Simulation summary

formation of 2 NH2* from N2H4* on Ru(0001) at a precoverage of 5.9 CH3 nm⁻², slab cell with a surface area of 1.02 nm² by rev-vdW-DF2 => N–N separation in the transition state of the bond undergoing scission 1.80 Å, modulus of the imaginary harmonic frequency of the transition structure on a rigid slab 449 cm^-1, net atomic Bader charges summed over the adsorbate in the transition state -0.08 e, zero-point energy correction to the forward activation energy -0.10 eV
dissociation of adsorbed N2O into adsorbed NO and N on CH2CHCH2-precovered Mo(110) (2.7 CH2CHCH2 per nm²), slab cell with a surface area of 1.12 nm² by rev-vdW-DF2 => N–N separation in the transition state of the bond undergoing scission 1.82 Å, modulus of the imaginary harmonic frequency of the transition structure on a rigid slab 348 cm^-1, net atomic Bader charges summed over the adsorbate in the transition state -1.81 e, zero-point energy correction to the forward activation energy -0.03 eV